Calculated properties

monoclinic Li4Sr3SnSiN6 (space group Cm, No. 8) by r2SCAN+rVV10 (remark: doubtful: it includes the strain energy of another functional's geometry) -> formation energy from the elements -0.89 eV per atom
orthorhombic Ga3AlNAs3 (space group Pmm2, No. 25) by SCAN (remark: doubtful: it includes the strain energy of another functional's geometry) -> formation energy from the elements -0.36 eV per atom
tetragonal SrPdCuGe2 (space group I-4m2, No. 119) by DFT-r2SCAN -> formation energy from the elements -0.56 eV per atom
RbAsH2 (space group Imm2) by DFT (LDA) -> formation energy from the elements -0.36 eV per atom
orthorhombic W2VB4 (space group Immm, No. 71) by DFT-HSE06 -> formation energy from the elements -0.54 eV per atom
trigonal Cd3ZnS3Se (space group P3m1, No. 156) by DFT-r2SCAN -> formation energy from the elements -0.81 eV per atom
cubic LiNbF6 (space group Fm-3m, No. 225) by DFT (LDA) -> formation energy from the elements -3.42 eV per atom
hexagonal Ti2Zn (space group P-62m, No. 189) by DFT-HSE06 (remark: doubtful: it relaxed to a cell whose proportions differ from the given one's by over 8%) -> formation energy from the elements 0.05 eV per atom